Crystal & System & Theory & Remark & Kinetic energy of the HCl along the normal (at 292.3 fs) [eV] & Kinetic energy of the HCl along the normal (at 347.8 fs) [eV] & Kinetic energy of the HCl along the normal (at 406.3 fs) [eV] \\
\hline
(-111) surface of monoclinic HfO$_{2}$, originally clean, then dosed with 10.7 HCl per nm² & recoil ejection of HCl from the surface, one trajectory at 0 K in a 1.31 nm² cell, HCl (no covalent bonds to the surface, Cl 2.95 Å under the highest atom) recoiling as a whole along the outward normal with 0.4301 eV & r2SCAN molecular dynamics & may be off, as the trajectory didn't conserve energy well & 0.17 & 0.15 & 0.13 \\